Computed values

According to r2SCAN (our DFT code, on a learned potential's structure, coarse mesh), a (10-14) GB in Ru with O inserted in interstice 1 has an E_seg per defect of -2.42 eV.
At the HSE06 (our DFT code, on a learned potential's structure, coarse mesh) level, a Σ13(134) grain boundary in tungsten with hydrogen segregated to interstitial site 2 shows an E_seg per defect of -0.95 eV and a grain boundary energy of 2.12 J/m².
According to r2SCAN, a Σ5 (310) grain boundary in copper with oxygen replacing the host atom at the spacious site has an E_seg per defect of -0.67 eV and an excess free volume of 1.07 angstrom.
At the r2SCAN (our DFT code, on a learned potential's structure, coarse mesh) level, a (10-12) GB in Ru with S inserted in interstice 2 shows an E_seg per defect of -1.54 eV.
According to r2SCAN, a Σ5(310) CSL boundary in Mo decorated with S at interstice no. 1 has an E_seg per defect of -2.78 eV, a grain boundary energy of -1.00 J/m², an excess free volume of 0.795 angstrom and a specific grain boundary resistance of 1.407 fΩ m².
At the HSE06 (our DFT code, on a learned potential's structure, coarse mesh) level, a Σ13(510) grain boundary in molybdenum with carbon replacing the host atom at the compressed site shows an E_seg per defect of -1.57 eV and a grain boundary energy of 1.17 J/m².
At the PET-MAD (a learned potential, grain ang: 14, relaxed ang: 10) level, a Σ9(221) grain boundary in Cu with O in hole 1 and S for its tight atom shows an E_seg per defect of -0.54 eV and an excess free volume of 1.29 angstrom.
According to r2SCAN (VASP, on a learned potential's structure, cutoff ev: 450, mesh ang: 32, semicore: True), a (10-13) grain boundary in ruthenium doped substitutionally with carbon at the site of large local atomic volume has an E_seg per defect of 1.14 eV and a grain boundary energy of 1.63 J/m².